DFT results

Sr3NiRhO6 [#167] by DFT-HSE06 → me* (lightest direction) 6.3 m_e, electron effective mass along the heaviest direction 11 m_e, electron DOS mass mde 6.3 m_e, electron effective density of states (Nc) at room temperature 4e+20 cm^-3, effective mass of a hole (m*h) 2.3 m_e, effective mass of holes mh along the lowest-mass direction 1.5 m_e
Bi4GeS7 [Cm] by HSE06 + SOC → me* (lightest direction) 0.15 m_e, electron effective mass along the heaviest direction 0.98 m_e, electron DOS mass mde 0.29 m_e, electron effective density of states (Nc) at room temperature 3.9e+18 cm^-3, effective mass of a hole (m*h) 0.80 m_e, effective mass of holes mh along the lowest-mass direction 0.60 m_e
Sr7Ru4O19 [#12] by DFT-HSE06 → me* (lightest direction) 4.9 m_e, electron DOS mass mde 8.2 m_e, electron effective density of states (Nc) at room temperature 5.9e+20 cm^-3, effective mass of a hole (m*h) 6.2 m_e, effective mass of holes mh along the lowest-mass direction 2.3 m_e, density-of-states mass md* for holes 8.8 m_e
Ba2PdS3 [#71] by HSE06 + SOC → me* (lightest direction) 0.092 m_e, electron effective mass along the heaviest direction 2.0 m_e, electron DOS mass mde 0.46 m_e, electron effective density of states (Nc) at room temperature 7.9e+18 cm^-3, effective mass of a hole (m*h) 1.9 m_e, effective mass of holes mh along the lowest-mass direction 0.94 m_e
Ge2TeSe [Pm] by HSE06 + SOC → me* (lightest direction) 0.14 m_e, electron effective mass along the heaviest direction 0.33 m_e, electron DOS mass mde 0.29 m_e, electron effective density of states (Nc) at room temperature 3.9e+18 cm^-3, effective mass of a hole (m*h) 0.10 m_e, effective mass of holes mh along the lowest-mass direction 0.081 m_e
MgV8O20 [#6] by DFT-HSE06 → me* (lightest direction) 1.2 m_e, electron DOS mass mde 5.4 m_e, electron effective density of states (Nc) at room temperature 3.1e+20 cm^-3, effective mass of a hole (m*h) 6.0 m_e, effective mass of holes mh along the lowest-mass direction 2.1 m_e, density-of-states mass md* for holes 4.2 m_e
Ta2PdS6 [#12] by HSE06 + SOC → me* (lightest direction) 0.17 m_e, electron effective mass along the heaviest direction 16 m_e, electron DOS mass mde 3.3 m_e, electron effective density of states (Nc) at room temperature 1.5e+20 cm^-3, effective mass of a hole (m*h) 0.28 m_e, effective mass of holes mh along the lowest-mass direction 0.11 m_e
Ba5Bi2O2 [#123] by HSE06 + SOC → me* (lightest direction) 0.081 m_e, electron effective mass along the heaviest direction 0.49 m_e, electron DOS mass mde 0.21 m_e, electron effective density of states (Nc) at room temperature 2.5e+18 cm^-3, effective mass of a hole (m*h) 0.15 m_e, effective mass of holes mh along the lowest-mass direction 0.12 m_e
tetragonal strontium chromite by DFT-HSE06 → me* (lightest direction) 0.19 m_e, electron DOS mass mde 0.99 m_e, electron effective density of states (Nc) at room temperature 2.5e+19 cm^-3, effective mass of a hole (m*h) 2.3 m_e, effective mass of holes mh along the lowest-mass direction 1.2 m_e, effective mass of holes mh along the highest-mass direction 4.7 m_e
Cd2SnGeAs4 [#82] by HSE06 + SOC → me* (lightest direction) 0.031 m_e, electron effective mass along the heaviest direction 0.040 m_e, electron DOS mass mde 0.032 m_e, electron effective density of states (Nc) at room temperature 1.4e+17 cm^-3, effective mass of a hole (m*h) 0.30 m_e, effective mass of holes mh along the lowest-mass direction 0.20 m_e
Cu2HgSnSeS3 [#8] by HSE06 + SOC → me* (lightest direction) 0.099 m_e, electron effective mass along the heaviest direction 0.12 m_e, electron DOS mass mde 0.10 m_e, electron effective density of states (Nc) at room temperature 8.4e+17 cm^-3, effective mass of a hole (m*h) 0.83 m_e, effective mass of holes mh along the lowest-mass direction 0.71 m_e
infinite-layer SrCuO2 [#123] by DFT-HSE06 → me* (lightest direction) 0.52 m_e, electron DOS mass mde 2.1 m_e, electron effective density of states (Nc) at room temperature 7.5e+19 cm^-3, effective mass of a hole (m*h) 0.65 m_e, effective mass of holes mh along the lowest-mass direction 0.44 m_e, density-of-states mass md* for holes 3.4 m_e